Simulation summary

Within r²SCAN, BaAuInGe2 [I4mm, no. 107] is found to have an Im ε_inter at ħω = 0.5 eV of 86, an Im ε_inter at ħω = 0.75 eV of 28, an Im ε_inter at ħω = 1 eV of 25, an Im ε_inter at ħω = 1.25 eV of 20, an Im ε_inter at ħω = 1.5 eV of 13 and an Im ε_inter at ħω = 2 eV of 10.
Within r²SCAN, Ti3PdC [Imma, no. 74] is found to have an Im ε_inter at ħω = 0.5 eV of 40, an Im ε_inter at ħω = 0.75 eV of 35, an Im ε_inter at ħω = 1 eV of 34, an Im ε_inter at ħω = 1.25 eV of 28, an Im ε_inter at ħω = 1.5 eV of 18 and an Im ε_inter at ħω = 2 eV of 18.
Nb4Ge2C [Pbam] was studied in r²SCAN, where its Im ε_inter at ħω = 3 eV equals 17 and its Im ε_inter at ħω = 5 eV equals 12.
Within r²SCAN, Cu3AsS4 [I-42m, no. 121] is found to have an Im ε_inter at ħω = 3 eV of 9.6 and an Im ε_inter at ħω = 5 eV of 5.6.
Within r²SCAN, Li2Mg2PdAuGa2 [P-4m2, no. 115] is found to have an Im ε_inter at ħω = 3 eV of 11 and an Im ε_inter at ħω = 5 eV of 5.1.
V5As [Cmmm, no. 65] was studied in r²SCAN, where its Im ε_inter at ħω = 0.5 eV equals 73, its Im ε_inter at ħω = 0.75 eV equals 54, its Im ε_inter at ħω = 1 eV equals 50, its Im ε_inter at ħω = 1.25 eV equals 47, its Im ε_inter at ħω = 1.5 eV equals 38 and its Im ε_inter at ħω = 2 eV equals 22.
NbRuIrPt [Pmmm, no. 47] was studied in r²SCAN, where its Im ε_inter at ħω = 0.5 eV equals 20, its Im ε_inter at ħω = 0.75 eV equals 24, its Im ε_inter at ħω = 1 eV equals 31, its Im ε_inter at ħω = 1.25 eV equals 32, its Im ε_inter at ħω = 1.5 eV equals 40 and its Im ε_inter at ħω = 2 eV equals 51.
Within r²SCAN, CoPd4Au [Pmmm, no. 47] is found to have an Im ε_inter at ħω = 0.5 eV of 72, an Im ε_inter at ħω = 0.75 eV of 56, an Im ε_inter at ħω = 1 eV of 46, an Im ε_inter at ħω = 1.25 eV of 41, an Im ε_inter at ħω = 1.5 eV of 33 and an Im ε_inter at ħω = 2 eV of 20.